At the harmonic transition-state theory on optB88-vdW//rev-vdW-DF2 level, surface decomposition of BBB* to B2* + B* on the Si termination of tetragonal-phase MoSi2(112) (remark: the same calculation in rev-vdW-DF2 missed its lab check on barriers; the surface itself rearranges; an adsorbed atom has sunk below the surface; the saddle has no imaginary mode on a rigid slab; the barrier may be too low, as DFT didn't follow the whole path) shows a log10 of the backward rate constant in s⁻¹ (300 °C, per site at unit coverages) of 5.4.
According to harmonic transition-state theory on rev-vdW-DF2, CH3CHCH(a) → CH3CCH(a) + H(a) on the Mo(110) facet (remark: this method missed its lab check on barriers; no saddle, as the path falls straight to the products) has a log10 of the backward rate constant in s⁻¹ (300 °C, per site at unit coverages) of 2.3.
According to harmonic transition-state theory on rev-vdW-DF2, SiH4* → SiH3* + H* on acac-precovered Rh(111) (1.3 acac/nm²) (1.57 nm² cell, acac: acetylacetonate) (remark: this method missed its lab check on clean surfaces' barriers; a bond is so stretched that an adsorbate may be little more than its pieces; an adsorbed state may be short-lived; the path may rise further; only an estimate, as no saddle converged; further bonds break past the saddle) has a log10 of the backward rate constant in s⁻¹ (300 °C, per site at unit coverages) of -9.3.
According to harmonic transition-state theory on optB88-vdW//rev-vdW-DF2, the reaction C2* → 2 C* on Si-terminated C54-TiSi2(111) (remark: the same calculation in rev-vdW-DF2 missed its lab check on barriers; the surface itself rearranges) has a log10 of the backward rate constant in s⁻¹ (300 °C, per site at unit coverages) of -0.4.
According to harmonic transition-state theory on r2SCAN+rVV10//rev-vdW-DF2, N2H4* + Cl* → NH2NH* + HCl* on Ru(0001) (6.9 Cl/nm² precoverage) (surface cell area 1.02 nm²) (remark: the same calculation in rev-vdW-DF2 missed its lab check on clean surfaces' barriers; an adsorbed state may be short-lived; the barrier may be too high, as the path starts above the reactants' lowest state) has a log10 of the backward rate constant in s⁻¹ (300 °C, per site at unit coverages) of 10.0.